{"formula": "the reactant complex of the gas-phase protolysis MoI4 + H2O2 → Mo(OOH)I3 + HI", "case": "triplet", "xc": "ωB97X-D3(BJ)", "d(H–I) for the bond formed by the reaction [Å]": 2.59, "Mayer bond order of the H–I bond formed in the reaction": 0.08}
{"formula": "Hf(NH2)I3···NH3 precursor complex on the gas-phase protolysis pathway to Hf(NH2)2I2 + HI", "case": "in the singlet electronic state", "xc": "ωB97X-D3(BJ)", "d(H–I) for the bond formed by the reaction [Å]": 3.31, "Mayer bond order of the H–I bond formed in the reaction": 0.00}
{"formula": "the gas-phase silylation MoO2I2 + SiH2Cl2 → MoO2(SiHCl2)I + HI", "xc": "ωB97X-D3(BJ)", "interatomic distance R(H-I) of the newly created bond in the second product [Å]": 1.61, "H-I Mayer BO (bond formed, product 2)": 0.99}
{"formula": "activated complex in the gas-phase protolytic reaction NbI5 + HN(CH3)2 → Nb(N(CH3)2)I4 + HI", "case": "elementary reaction 2 of 2 in the spin-singlet route", "xc": "ωB97X-D3(BJ)", "d(H–I) for the bond formed by the reaction [Å]": 1.81, "Mayer bond order of the H–I bond formed in the reaction": 0.73}